Calculated properties

Task: estimate the DFT (r2SCAN) result for copper indium selenide (CuInSe2) (P-4m2) (+1% biaxial strain in the (001) plane).
Answer: minimum optical phonon frequency ω_min at the Γ point (imaginary modes negative) 41.85 1/cm

Q: What does DFT (PBEsol) give for GeSi3 (R3m)?
A: The minimum optical phonon frequency ω_min at the Γ point (imaginary modes negative) is 88.41 1/cm.

Q: What does Stillinger-Weber (force field) give for cadmium zinc selenide (CdZnSe2) (R3m)?
A: The minimum optical phonon frequency ω_min at the Γ point (imaginary modes negative) is 73.70 1/cm.

Q: What does SevenNet-0 (machine-learned potential) give for CoAlNi intermetallic (P3m1)?
A: The minimum optical phonon frequency ω_min at the Γ point (imaginary modes negative) is 135.8 1/cm.

Task: estimate the DFT (LDA) result for Fe2CoPd intermetallic (P4/mmm).
Answer: minimum optical phonon frequency ω_min at the Γ point (imaginary modes negative) 136.8 1/cm

Q: What does DFT (r2SCAN) give for Au4OS (P-43m)?
A: The minimum optical phonon frequency ω_min at the Γ point (imaginary modes negative) is 41.34 1/cm.

Q: What does SevenNet-l3i5 (machine-learned potential) give for vanadium tantalum silicide (VTa2Si6) (Fmmm)?
A: The minimum optical phonon frequency ω_min at the Γ point (imaginary modes negative) is 68.57 1/cm.

Q: What does MACE-MPA-0 (machine-learned potential) give for titanium indium oxide (TiInO3) (R3c)?
A: The minimum optical phonon frequency ω_min at the Γ point (imaginary modes negative) is 97.01 1/cm.

Task: estimate the MACE-MPA-0 (machine-learned potential) result for VTiSi2 (P21/m).
Answer: minimum optical phonon frequency ω_min at the Γ point (imaginary modes negative) 135.0 1/cm

Task: estimate the DFT (PBEsol) result for WC-type MoC.
Answer: minimum optical phonon frequency ω_min at the Γ point (imaginary modes negative) 546.3 1/cm

Q: What does SevenNet-0+D3(BJ) (machine-learned potential) give for LaNdO3 (P3m1)?
A: The minimum optical phonon frequency ω_min at the Γ point (imaginary modes negative) is 95.21 1/cm.

Task: estimate the PET-OMat-S+D3(BJ) (machine-learned potential) result for Mg2AsI (R3m).
Answer: minimum optical phonon frequency ω_min at the Γ point (imaginary modes negative) 41.41 1/cm

Q: What does PET-OMat-S (machine-learned potential) give for Fe2PdPt intermetallic (P3m1)?
A: The minimum optical phonon frequency ω_min at the Γ point (imaginary modes negative) is -69.26 1/cm.

Task: estimate the DFT (PBEsol) result for niobium vanadium oxide (NbVO5) (Cm) (-1.6% biaxial strain in the (001) plane).
Answer: minimum optical phonon frequency ω_min at the Γ point (imaginary modes negative) 118.8 1/cm, average high-frequency dielectric constant 5.600 and n∞ (orientational average) 2.366

Task: estimate the MACE-MPA-0 (machine-learned potential) result for NiCuIn4 (I422).
Answer: minimum optical phonon frequency ω_min at the Γ point (imaginary modes negative) 72.64 1/cm

Task: estimate the GFN1-xTB (tight binding) result for zinc-blende GaAs (F-43m) (+0.75% biaxial strain in the (110) plane).
Answer: minimum optical phonon frequency ω_min at the Γ point (imaginary modes negative) 206.6 1/cm